Calculations on SnSiO4 (space group Pmn2_1, orthorhombic) (constrained to the GeSiO4 lattice) with PBE yield a reciprocal of the direction-averaged inverse hole effective mass of 1.691 m0.